Compound, Space group, System, Functional, Remark, Result
monoclinic HfO₂, -, pair made of strontium substituting for hafnium and lutetium substituting for hafnium, DFT-r2SCAN, -, "binding energy (Lu(Hf)[1-] + Sr(Hf)[2-] ⇌ (Lu(Hf)–Sr(Hf))[3-], isolated defects minus complex) -0.36 eV"
monoclinic ZrO₂, -, pair made of strontium substituting for zirconium and lanthanum substituting for zirconium, DFT-r2SCAN, -, "binding energy (La(Zr)[1-] + Sr(Zr)[2-] ⇌ (La(Zr)–Sr(Zr))[3-], isolated defects minus complex) -0.18 eV"
α-Al2O3, R-3c, N on O's site next to interstitial Cu, PBE0, the host may rearrange around N_O–Cu_i(-2); the host may rearrange around Cu_i(-1), "binding energy (N(O)[1-] + Cuᵢ[1-] ⇌ (N(O)–Cuᵢ)[2-], isolated defects minus complex) 0.28 eV"
GaN, -, pair made of tin substituting for gallium and sulfur substituting for nitrogen, DFT-HSE06, -, "binding energy (Fermi energy at the valence band edge, isolated defects minus complex) -0.90 eV; binding energy (Fermi energy at mid-gap, isolated defects minus complex) -0.90 eV; binding energy (Fermi energy at the conduction band edge, isolated defects minus complex) -0.75 eV; binding energy (neutral defects, isolated defects minus complex) -0.75 eV"
4H-SiC, -, pair made of a carbon self-interstitial and sulfur substituting for carbon, DFT-HSE06, S_C–C_i(-1) has rearranged away from the named sites, "binding energy (S(C)[0] + Cᵢ[1-] ⇌ (S(C)–Cᵢ)[1-], isolated defects minus complex) 2.43 eV"
low quartz (SiO₂), -, pair made of phosphorus substituting for silicon and boron substituting for silicon, DFT-HSE06, -, "binding energy (Fermi energy at the valence band edge, isolated defects minus complex) -0.07 eV; binding energy (Fermi energy at mid-gap, isolated defects minus complex) 1.35 eV; binding energy (neutral defects, isolated defects minus complex) 5.85 eV"